{"formula": "Co2NiCu", "sg": "I-4m2", "case": "(100) surface, 5.3 Å film", "xc": "hybrid DFT (HSE06)", "remark": "doubtful: the run may have ended in a false, metastable or unconverged electronic or spin state", "vacuum work function [eV]": 4.38}
{"formula": "Mg₂PtPd₃", "sg": "Cmmm, orthorhombic", "case": "(100) facet, film thickness 8.0 Å", "xc": "r²SCAN+SOC", "vacuum work function [eV]": 4.33}
{"formula": "HfTiAuCu", "sg": "P4mm", "case": "(110) surface, 4.6 Å film", "xc": "r²SCAN+SOC", "vacuum work function [eV]": 4.30}
{"formula": "CaScTiPt2", "sg": "I-4m2", "case": "(100) surface, 13.1 Å film", "xc": "HISS", "vacuum work function [eV]": 3.28}
{"formula": "MnCuGa", "sg": "P-62m", "case": "(10-10) surface, 20.1 Å film", "xc": "DFT (r2SCAN)", "vacuum work function [eV]": 4.41}
{"formula": "FeB-type zirconium monosilicide", "case": "(110) facet, film thickness 9.9 Å", "xc": "r²SCAN+SOC", "vacuum work function [eV]": 3.96}
{"formula": "Ca₂LaRh", "sg": "Cmcm, orthorhombic", "case": "(110) facet, film thickness 3.7 Å", "xc": "hybrid DFT (HSE06)", "vacuum work function [eV]": 2.52}
{"formula": "Ti₆NO", "sg": "P3̄1c, trigonal", "case": "(101̄1) facet, film thickness 8.0 Å", "xc": "DFT (LDA)", "vacuum work function [eV]": 2.78}